[r2SCAN] rhodium trifluoride (RhF3) (space group R-3c): C44 = 65.70 GPa, Poisson's ratio (Hill) = 0.263, aggregate compressional wave velocity VP = 4.621 km/s, polycrystalline shear wave velocity = 2.622 km/s, θD^el = 382.2 K
[HSE06] YCoNi3Sn (space group P2/m) (remark: doubtful: a missing or small moment may come from starting with too little spin, or none): ΔEf = -0.18 eV atom⁻¹